First-principles data

Q: What does PBEsol give for ordered PbTe₀.₅Se₀.₅ (P4/mmm) (remark: doubtful: the cell and its end members may not have kept one structure)?
A: The alloy formation enthalpy from the Fm-3m parent compounds PbSe and PbTe is 32.80 meV per atom.

In the lab, bulk TiO2 (phase not stated) shows a band gap of 3.1 eV (approximate).
Q: What does PBE give for baddeleyite TiO₂(001) surface (10.0 Å slab)?
A: The computed band gap Eg is 2.7 eV.

Q: What does r2SCAN+rVV10 give for a neutral In-on-Sc antisite (site 1 of 2) in YScInN3 (P3m1) (36-atom cell, from the pure elements)?
A: The formation enthalpy is 4.5 eV.

Q: What does r2SCAN give for cotunnite-type CaH₂(010) surface (Pnma) (7.1 Å slab)?
A: The ionization energy is 4.8 eV.

Task: estimate the PBE result for lead substituting for thallium in ZrAl3-type Pd₃Tl (25% Pb doping).
Answer: density of states within about 0.4 eV of the Fermi energy 0.419 states/eV per atom

Q: What does r2SCAN+D3(BJ)-ATM give for ordered MoS₁.₇₅Se₀.₂₅ (Cm)?
A: The computed largest gap near EF is 0.850 eV and the computed occupied-unoccupied gap is 0.850 eV.

Q: What does HSE06@PBE give for α-NaFeO2-type SrHfN₂(11-20) surface (R-3m) (6.6 Å slab)?
A: The computed lowest direct bandgap is 1.900 eV.

Task: estimate the r2SCAN result for anatase HfO₂(001) surface (I4₁/amd) (10.6 Å slab).
Answer: ionization energy 6.2 eV

Task: estimate the LDA result for a 2D sheet of HfSeTe (P3m1) (1-layer slab) (remark: doubtful: it includes the strain energy of another functional's geometry).
Answer: formation energy -1.0 eV/atom

Q: What does PBE give for neutral hydrogen in an interstitial position in beta-Si₃N₄ (supercell size: 28 atoms, chemical potential limit: Si-rich) (remark: doubtful)?
A: The formation enthalpy is 3.5 eV.

Task: estimate the LDA result for SnF2 (P41212).
Answer: computed largest gap near EF 3.142 eV and computed occupied-unoccupied gap 3.142 eV

Q: What does HSEsol give for silver substituting for zinc (site 3 of 3) in ordered Mg₀.₃₇₅Zn₀.₆₂₅Te (Pmm2) (1 of 10 replaced) (remark: doubtful)?
A: The total spin magnetic moment of the cell is 0.006 μB and the largest on-site spin moment is 0.000 μB.